Simulation summary

| Compound | Space group | Theory | Result |
|---|---|---|---|
| cesium plutonium tin bromide (CsPuSn2Br8) | P-1 | r²SCAN+rVV10 | Sn–Br nearest-neighbor distance 2.68 angstrom; Pu–Br nearest-neighbor distance 2.84 angstrom; Cs–Br nearest-neighbor distance 3.49 angstrom |
| Y4ZnSn3 | Pmm2 | r²SCAN | Zn–Sn nearest-neighbor distance 2.78 angstrom; Sn–Sn nearest-neighbor distance 2.99 angstrom; Y–Sn nearest-neighbor distance 3.09 angstrom; Y–Zn nearest-neighbor distance 3.11 angstrom |